Simulation summary

- 3C-silicon carbide, wavelength: 589: HSE06 with independent particles α_HSE06(589 nm) 0 per μm, electronic dielectric constant ε∞ (HSE06, IPA) 5.96 [measured: electronic permittivity 6.52 (3C, 300 K)]